Calculated properties

HSE06-D3(BJ)//r²SCAN+rVV10 predicts that the etch step (*O)3Si(CH3) + HCl(g) → (*O)2SiCl(CH3) + *OH (HCl breaking the Si-O back bond) on amorphous SiO2 with 4.1 × 10¹⁴ Si-CH3 groups/cm² (scission of the 1.66 Å bond at the Si with starting bonds Si-O 1.61, 1.64, 1.66 Å and Si-C 1.84 Å, in-plane cell area 1.45 nm²) (remark: not checked against measurements; one patch of a glass that a learned potential made; one site of one small amorphous model) has an energy change on adsorption of the intact reactant (negative if bound) of -0.40 eV and a reaction energy from separated reactants to product at the most favorable site found of -1.23 eV.
rev-vdW-DF2//r²SCAN+rVV10 predicts that the etch step (*Si)Ge(OH)3 + HCl(g) → *SiH + GeCl(OH)3(g) (HCl breaking the last Ge-Si back bond) on slab of Si(111) whose top-layer atoms are each capped with one H (computational cell spanning 1.15 nm² in the surface plane) (remark: not checked against measurements) has an energy change on adsorption of the intact reactant (negative if bound) of -0.44 eV, a relative energy of the separated products (separated reactants = 0) of -0.01 eV, a reaction energy ΔEr (free reactants to adsorbed products, desorption excluded) of -0.30 eV and an E_des of the gaseous product of 0.29 eV.